## beta-Ga2O3, Ag_Ga, Ga site surrounded by 6 O atoms averaging 2.00 Å away, m_tot(q = +1) = 1 μB, m_tot(q = 0) = 2 μB
HSE06 results
remark: the host also self-traps holes; such barriers missed their lab check, and real ones can be far lower
Marcus activation energy for hole capture by the defect in charge state 0: 0.00 eV

## monoclinic HfO2 in No. 14, substitutional vanadium on the hafnium site, overall spin moment 1 μB when the defect charge is 0, 2 μB when it is -1
HSE06 results
remark: such barriers missed their lab check, and real ones can be far lower
nonradiative electron capture barrier in the Marcus approximation, charge state 0 before capture: 1.00 eV

## 4H-SiC in P63mc, vacancy of C next to a vacancy of C, on the quasi-cubic site of C and the quasi-cubic site of C, net spin 0 μB at charge 0 and 1 μB at charge -1
HISS results
remark: such barriers missed their lab check, and real ones can be far lower
nonradiative electron capture barrier in the Marcus approximation, charge state 0 before capture: 0.09 eV
Marcus activation energy for hole capture by the defect in charge state -1: 2.35 eV

## wurtzite GaN in P63mc, Sc on Ga's site next to a vacancy of N, net spin 0 μB at charge +1 and 1 μB at charge 0
DD-r2SCAN results
remark: such barriers missed their lab check, and real ones can be far lower
nonradiative electron capture barrier in the Marcus approximation, charge state +1 before capture: 0.01 eV
height of the crossing point above the initial-state minimum in the configuration coordinate diagram, hole capture at q = 0: 2.09 eV
Marcus activation energy for hole capture by the defect in charge state 0: 1.81 eV

## c-In2O3, O_i, spin magnetic moments of 0 and 1 μB in charge states +2 and +1, respectively, metastable in charge state +2
HISS results
remark: a lower electronic state was found; one vibration describes it poorly; the host also self-traps holes; from an extrapolated curve; such barriers missed their lab check, and real ones can be far lower
Marcus activation energy for hole capture by the defect in charge state +1: 0.45 eV

## α-quartz SiO2, As_O, spin magnetic moments of 1 and 0 μB in charge states +2 and +1, respectively, metastable in charge state +2
r2SCAN results
remark: the spin is unsure; a lower state was found; from an extrapolated curve; such barriers missed their lab check, and real ones can be far lower
Marcus activation energy for hole capture by the defect in charge state +1: 0.26 eV

## diamond cubic Si in Fd-3m, Au on Si's site, net spin 1 μB at charge 0 and 0 μB at charge -1
r2SCAN results
remark: the spin is unsure; the carrier changes its orbital on the way; other motions may carry the capture; such barriers missed their lab check, and real ones can be far lower
Marcus activation energy for hole capture by the defect in charge state -1: 0.41 eV

## wurtzite AlN in No. 186, Hg_Al, overall spin moment 1 μB when the defect charge is 0, 0 μB when it is -1
r2SCAN results
remark: such barriers missed their lab check, and real ones can be far lower
Marcus activation energy for hole capture by the defect in charge state -1: 0.06 eV

## β-Si3N4 in P63/m, interstitial Pt, net spin 1 μB at charge +1 and 0 μB at charge 0
HSE06 results
remark: other motions may carry the capture; the carrier changes its orbital on the way; one vibration describes it poorly; such barriers missed their lab check, and real ones can be far lower
nonradiative electron capture barrier in the Marcus approximation, charge state +1 before capture: 1.43 eV

## zinc-blende GaAs in No. 216, Re_Ga, overall spin moment 1 μB when the defect charge is +1, 0 μB when it is 0
HISS results
remark: such barriers missed their lab check, and real ones can be far lower
Marcus activation energy for hole capture by the defect in charge state 0: 0.28 eV

## zinc-blende Si0.5Ge0.5, interstitial vanadium atom, chemically ordered alloy, total spin moment of 2 μ_B in the +1 charge state and 1 μ_B in the 0 charge state, with the +1 state in a metastable geometry
DD-r2SCAN results
remark: the spin is unsure; such barriers missed their lab check, and real ones can be far lower
nonradiative electron capture barrier in the Marcus approximation, charge state +1 before capture: 0.11 eV
Marcus activation energy for hole capture by the defect in charge state 0: 1.26 eV

## m-ZrO2, Ru_Zr, overall spin moment 2 μB when the defect charge is 0, 1 μB when it is -1
r2SCAN results
remark: such barriers missed their lab check, and real ones can be far lower
nonradiative electron capture barrier in the Marcus approximation, charge state 0 before capture: 0.45 eV

## diamond-cubic Ge in No. 227, V_Ge, overall spin moment 0 μB when the defect charge is 0, 1 μB when it is -1
DD-r2SCAN results
remark: the spin is unsure; the carrier changes its orbital on the way; depends on the cell's size; such barriers missed their lab check, and real ones can be far lower
nonradiative electron capture barrier in the Marcus approximation, charge state 0 before capture: 2.16 eV
Marcus activation energy for hole capture by the defect in charge state -1: 0.32 eV

## CuAu-type In0.5Ga0.5As, Pt_Ga, overall spin moment 0 μB when the defect charge is +1, 1 μB when it is 0
HISS results
remark: the spin is unsure; such barriers missed their lab check, and real ones can be far lower
nonradiative electron capture barrier in the Marcus approximation, charge state +1 before capture: 1.21 eV
height of the crossing point above the initial-state minimum in the configuration coordinate diagram, hole capture at q = 0: 0.02 eV
Marcus activation energy for hole capture by the defect in charge state 0: 0.01 eV

## InGaZnO4 in No. 10, Zn_In, cation-ordered model, 6-fold O-coordinated In site, mean neighbour distance 2.19 Å, spin moment 1 μB at charge 0 and 0 μB at charge -1, higher-energy local minimum at charge -1
r2SCAN results
remark: from an extrapolated curve; such barriers missed their lab check, and real ones can be far lower
nonradiative electron capture barrier in the Marcus approximation, charge state 0 before capture: 0.84 eV
height of the crossing point above the initial-state minimum in the configuration coordinate diagram, hole capture at q = -1: 0.02 eV
Marcus activation energy for hole capture by the defect in charge state -1: 0.02 eV

## rutile TiO2 in No. 136, Ag_Ti, overall spin moment 0 μB when the defect charge is +1, 1 μB when it is 0
DD-r2SCAN results
remark: the same atoms are lower as another defect; depends on the cell's size; such barriers missed their lab check, and real ones can be far lower
nonradiative electron capture barrier in the Marcus approximation, charge state +1 before capture: 1.13 eV